r²SCAN+rVV10 run on cesium selenide CsSe2 [C2/c] finished: states at the Fermi level per eV per atom of its element (Se 4p) = 0.078
r²SCAN run on SrAlSi5O2N7 [P1] finished: volume = 12 Å³ per atom